* W4NbS10 (#8), sheet, 1 layer: r2SCAN+D3(BJ) cleaving energy 0.5 J/m^2
* ordered SnS0.5Se0.5 (#26), sheet, 2 layers: LDA cleaving energy 0.5 J/m^2